We ran r2SCAN on a Ga atom (bonded to 4 O; 3.39 Å from the defect) at an O vacancy (charge 0; the missing O was bonded to 2 Ga and 1 Zn; nearest metals Ga at 0.9 Å, Ga at 2.0 Å, Zn at 2.2 Å, Zn at 2.9 Å and Ga at 3.2 Å) in amorphous In-Ga-Zn oxide (In:Ga:Zn = 2:3:1) (remark: such values missed their lab check; a learned potential made the glass; includes a lasting rearrangement of the glass) and found that its quadrupole coupling C_Q of ⁷¹Ga is 10.2 MHz and its field-gradient asymmetry η is 0.21.
We ran HSE06 on r²SCAN geometries on a Ga atom (with a share of the trapped electrons; neighbours O at 1.87, 1.94, 1.95 and 2.03 Å; nearest metal Ga at 2.47 Å; 4.9 Å from the defect) at interstitial H (charge -1; as a hydroxyl; nearest metals Ga at 2.3 Å, Zn at 2.4 Å, Ga at 2.6 Å, Ga at 3.1 Å and Zn at 3.2 Å) in amorphous Ga-Zn oxide (Ga:Zn = 5:1) (remark: such values missed their lab check; a learned potential made the glass; metals trap two of the electrons; the sign means little, as η is near 1) and found that its quadrupole coupling C_Q of ⁷¹Ga is 19.1 MHz and its field-gradient asymmetry η is 0.98.